Calculated properties

When Sc$_{3}$Se$_{3}$S (Amm2) is calculated with r2SCAN+rVV10, the total magnetic moment per atom is 0.00 μ_B/atom.
We ran r²SCAN on MgZn$_{2}$Se$_{3}$ (Cmc2$_{1}$) and found that its total magnetic moment per atom is 0.00 μ_B/atom.
We ran r²SCAN on CaVO3F (P-62c) and found that its total magnetic moment per atom is 0.00 μ_B/atom.
When TiMnFeAl (F-43m) is calculated with r²SCAN, the total magnetic moment per atom is 0.50 μ_B/atom.
We ran r2SCAN+rVV10 on MgZn2Sb2As4 (C2/m) and found that its total magnetic moment per atom is 0.00 μ_B/atom.
We ran r2SCAN+rVV10 on AgSbTe (P-3m1) and found that its total magnetic moment per atom is 0.00 μ_B/atom.
We ran r²SCAN on MnAl2Si (P42/mnm) and found that its total magnetic moment per atom is 0.00 μ_B/atom.
When Mn$_{3}$B$_{4}$ (Immm) is calculated with r²SCAN, the total magnetic moment per atom is 1.01 μ_B/atom.